Computed values

According to HSE06, O_i in ordered Mg0.25Zn0.75Se in P-43m (ordered alloy, chemical potentials referenced to the elemental phases) (remark: a lower state may be missing; not checked against measurements) has an E_form (EF at midgap) of -0.16 eV, a stable charge state q at midgap EF of 0.00 e, an E_f(q = +1, EF = E_VBM) of -0.29 eV, an E_f(q = 0, EF = E_VBM) of -0.16 eV and an E_f(q = -2, EF = E_VBM) of 3.57 eV. At the r²SCAN+rVV10 level, the reaction Si3H8(g) → Si2H5* + SiH3* (dissociative adsorption) at two neighbouring top atoms (bare Si and bare Si) on H-terminated Si(111) except at the reaction site (in-plane supercell area 1.15 nm²) shows a d(Si–Si) in the product, shorter of two new bonds of 2.34 Å and a length of the longer of the two new Si–Si bonds in the product of 2.36 Å. According to r²SCAN+rVV10, the band of the skeletal bend at N bonded to two C, Hf and Si (mixed with the skeletal bend at Si bonded to two C, N and O; one mode per cell) at the reacting site after the step SiMe2(NMe2)2 → SiMe2(NMe2)* + NMe2* on clean monoclinic HfO2(-111) surface (1.3 nm² per periodic cell) (remark: not checked against measurements; the product may have lower forms) has an IR intensity per cell from the dynamic dipole normal to the surface of 3.0 km/mol. At the HSE06 level, a Si vacancy near the interface of nitrided SiO2 on the polar faces of 4H-SiC (3.2 Å into the 4H-SiC from interface 1, the Si face, (0001), of 4H-SiC against nitrided SiO2, at a site bonded to 4 C) (remark: one site in one model) shows a M_tot (spin) for charge state -2 of 2 μ_B, a shortest C···C separation across the vacancy, charge state -2 of 3.31 Å and a largest Hirshfeld atomic magnetic moment, on C, in charge state -2 of 0.45 μ_B. At the r²SCAN+rVV10 level, the reaction O-H* + In(NMe2)3 → O-In(NMe2)2* + HNMe2 (first ligand exchange) on hydroxylated β-Ga2O3(010) with a terminal-OH coverage of 5.8 per nm² and a bridging-OH coverage of 5.8 per nm² (in-plane supercell area 1.37 nm²) (remark: this method missed its lab check on barriers; a barrierless path may exist; a more strongly bound state lies off this path) shows a ΔE‡ (from the adsorbed state) of 0.37 eV. At the ωB97M-V/SMD//B3LYP-D4 level, the aqueous reaction Ti(OH)3-OSi(OH)3 + HF (Ti–O cleavage, Ti silicate cluster model) (3 added explicit waters, c(etchant) = 1 mol/L, via initial addition of the new group to the metal) (remark: this method missed its lab check; the change with temperature is unreliable; the metal has fewer neighbors than in many solids, so may react far more easily than its film; the metal may hold too few waters; ωB97M-V's barriers on metals are below measured ones; forms with a further bridge, which can be much lower, were left out) shows a maximum Gibbs energy rise from the reactants or any minimum to a later transition state at 80 °C of 47.5 kJ/mol and a log10 of the Eyring rate constant per bond (s⁻¹) at 80 °C and 1 M etchant of 5.8. At the r²SCAN+rVV10 level, the reaction Sr-O + HF → Sr-F + H-O of one molecule with one Sr-O bond in SrTiO3 in non-crystalline form (one site picked for a low TS, d(Sr–O) = 2.55 Å, CN(attacked Sr) = 6 O, CN(leaving O) = 1 Ti + 3 Sr, angles to the bond at O = 93°, 100°, 143°) (remark: this method missed its lab check on reaction energies; a learned potential made the glass; other bonds change too; the search is unsure in glasses with a metal; the molecule falls apart with no barrier; the attacked bond doesn't fully break) shows a reaction energy ΔE referenced to the isolated molecule and the bare glass, negative if favorable of -1.73 eV. At the r²SCAN ΔSCF on r²SCAN+rVV10 geometries level, an N atom (in C16H41HfN4; bonded to 2 C and Hf; N-C 1.45 to 1.46 Å, N-Hf 2.08 Å; one of 2 alike) of reacted Hf(NEt2)4 (turned into C16H41HfN4 (with H from the slab, on O)) on amorphous SiO2 surface with OH at an areal density of 4.1 nm⁻² (surface coverage 0.34 nm⁻²) (remark: not checked against measurements; one small patch, and a learned potential made the glass; the surface is metastable, as it has a lower form; other products may be lower) shows a ΔBE N 1s vs. TDEAH(g), N bonded to 2 C and Hf of -0.15 eV and an initial-state part of the N 1s shift (relative to N bonded to 2 C and Hf in gaseous Hf(NEt2)4) of 0.26 eV. At the r²SCAN level, Cr diffusing by the vacancy mechanism in niobium carbide in Fm-3m (Nb sublattice, paired with V_Nb, rich limits at the elemental references or the onset of spontaneous vacancy formation, other compounds not considered) (remark: this method missed its lab check; diffusion in real samples may be far faster) shows a Nb-rich activation energy for diffusion via equilibrium vacancies of 7.69 eV and a C-rich activation energy for diffusion via equilibrium vacancies of 7.62 eV. According to r²SCAN on HSE06 geometries, Mn on Si's site in Si2N2O in Cmc21 (charge -1, spin 2, about C1 symmetry, nucleus: Si with 1 O at 1.64 Å and 3 N at 1.67 to 1.74 Å, 3.13 Å from the atom with the most spin) (remark: the isotropic part lacks core polarization) has an isotropic ²⁹Si hyperfine parameter A_iso of -5.54 MHz and a ²⁹Si anisotropic hyperfine parameter b (with A∥ = a + 2b) of -0.53 MHz. According to harmonic transition-state theory on RPBE//rev-vdW-DF2, the O-transfer step from adsorbed CH3N(CH3)CH2CH(O)N(CH3)CH3 to the Co(0001) surface, CH3N(CH3)CH2CH(O)N(CH3)CH3* → CH3N(CH3)CH2CHN(CH3)CH3* + O* has a log10 of the rate constant of the forward reaction in s⁻¹ at 200 °C of 8.3, a log10 of the rate constant of the forward reaction in s⁻¹ at 300 °C of 9.2, a log10 of the rate constant of the forward reaction in s⁻¹ at 400 °C of 9.9 and a log10 of the reverse rate constant in s⁻¹ at 300 °C, per site at unit coverages of 10.2. According to ωB97X-D3(BJ), the gas-phase formation of SiCl4 and SnHCl3 from SiHCl3 and SnCl4 via ligand exchange has a distance between the newly bonded Si and Cl atoms in the first product of 2.02 Å, a Si–Cl Mayer bond order in the first product (new bond) of 1.25, a net atomic charge of Si in the first product by Hirshfeld partitioning of 0.34 e, a r(Sn–H) for the bond formed in the second product of 1.69 Å, a Mayer bond order of the new Sn-H bond in the second product of 0.91 and a Hirshfeld charge on Sn in the second product of 0.55 e.